Computed values

[PET-OMAD-S (machine-learned potential)] triclinic BiS4Tl2Y (P-1): bulk modulus = 52 GPa
[GFN1-xTB (tight binding)] tetragonal Al4AsGaP4 (I-4): bulk modulus = 69 GPa